Computed values

formula, space group, case, theory, result
Ta3TiVC5, I4mm, +0.75% uniaxial strain along [001], DFT (PBE), cell length a 3.114 Å; unit cell dimension c 22.14 Å; density 10.86 g cm⁻³; average nearest-neighbor distance ⟨d_NN⟩ 2.175 Å; minimum first-shell coordination distance d_min of V 2.170 Å; longest center-to-vertex distance in the V coordination polyhedron 2.202 Å
SnSSe, -, "two-dimensional structure, -2.4% uniaxial strain along the shortest lattice vector", optB88-vdW, calculated electronic band gap 0.7 eV
hexagonal ordered InSe0.5S0.5, "P63mc, #186", -, PBE+D3(BJ), directionally averaged hole effective mass (harmonic mean) 0.201 m_0; VRH shear modulus G 14.83 GPa; Young's modulus (Voigt–Reuss–Hill average) 37.87 GPa; C11 67.60 GPa; C12 22.11 GPa
Tl4Ga4S3Se5, P3m1, -1% biaxial strain in the (0001) plane, r2SCAN+D3(BJ), calculated smallest direct gap 0.541 eV